Calculated properties

Task: estimate the HSE06 ΔSCF on r2SCAN+rVV10 geometries result for an F atom (in C2F3O2; bonded to C; one of 3 alike) of the adsorbed product of the step OH* + CF3COOH → O2CCF3* + H2O on hydroxylated wurtzite ZnO(0001), with 5.6 bridging OH per nm² (coverage 0.92 per nm²) (remark: its lab check passed, but had no case like this; the slab has an unscreened polarization field; the slab's own field lowers the top's lines by roughly 0.2 eV against the substrate's; the product may have lower forms).
Answer: F 1s BE (vs. E_vac of the adsorbate-free surface, one-point calibration to experiment) 692.15 eV